Computed values

orthorhombic TiZr$_{3}$O$_{8}$ (Pmm2, No. 25) was studied in SevenNet-l3i5 (machine-learned potential), where its volume equals 11.5 Å³ per atom.
rhombohedral CdHgSeTe (R3m, No. 160) was studied in DFT (PBE), where its volume equals 33.5 Å³ per atom.
TaVGe2 (R-3m) was studied in PET-OMat-S (machine-learned potential) (remark: not the ground state), where its volume equals 17.0 Å³ per atom.
Within PET-MAD-S 1.6 (machine-learned potential), Cu2CdTiTe4 (I-42m) (-0.5% uniaxial strain along [110]) is found to have a volume of 28.9 Å³ per atom.
hexagonal Mg$_{10}$ZnPb (P-62m, No. 189) ((0001) plane strained biaxially by +1.5%) was studied in SevenNet-0 (machine-learned potential), where its volume equals 22.9 Å³ per atom.
Within DFT (PBEsol), rhombohedral TaNbC$_{2}$ (R-3m, No. 166) is found to have a volume of 11.0 Å³ per atom.
Within SevenNet-l3i5 (machine-learned potential), hexagonal LaRu$_{3}$Pb$_{2}$ (P6/mmm, No. 191) (external pressure of 3 GPa) is found to have a volume of 21.0 Å³ per atom.
Within DFT (PBEsol), L12 YAl$_{3}$ (Pm-3m, No. 221) is found to have a volume of 18.8 Å³ per atom.